Calculated properties

Au2SiO3 (space group Cmcm)
functional: DFT (r2SCAN)
formation energy: -1.3 eV/atom

Fe3Al2Si3 (space group P-1)
functional: DFT (r2SCAN)
formation energy: -0.3 eV/atom

La2Cu2Hg (space group Cmmm)
functional: DFT (r2SCAN)
formation energy: -0.3 eV/atom

BaAgAs (space group P6_3/mmc)
functional: DFT (r2SCAN)
formation energy: -0.9 eV/atom

Mn2FeGe3 (space group Cmmm)
functional: DFT (r2SCAN)
formation energy: -0.1 eV/atom

V8Sn (space group R-3)
functional: DFT-PBEsol
formation energy: 0.0 eV/atom

AgTaWO6 (space group Ima2)
functional: r²SCAN+rVV10
formation energy: -2.2 eV/atom

Mg2Si5N8 (space group Cc)
functional: DFT (r2SCAN)
formation energy: -1.3 eV/atom

Ti4Fe2As3 (space group Amm2)
functional: DFT (r2SCAN)
formation energy: -0.8 eV/atom

Na2AlSn(PO4)3 (space group Cc)
functional: PBE0
formation energy: -2.4 eV/atom

Mn2Fe3Al4 (space group I4/mmm), ISPIN = 1
functional: DFT (r2SCAN)
formation energy: 0.0 eV/atom

Mg14ZnVO16 (space group P4/mmm)
functional: r²SCAN+U
formation energy: -2.9 eV/atom

Li2TiO3 (space group C2/m)
functional: DFT (r2SCAN)
formation energy: -2.9 eV/atom
expt.: Li2TiO3 (C2/c): formation enthalpy -1670.7 kJ/mol (298.15 K)

rock salt GaTe (space group Fm-3m)
functional: DFT (r2SCAN)
formation energy: -0.2 eV/atom
expt.: GaTe (C2/m): formation enthalpy -78.8 kJ/mol (298 K, calorimetry)

O'3-NaNiO2 (space group C2/m)
functional: r²SCAN+U
formation energy: -1.4 eV/atom

ferrous pseudobrookite (FeTi2O5)
functional: DFT (r2SCAN)
formation energy: -2.8 eV/atom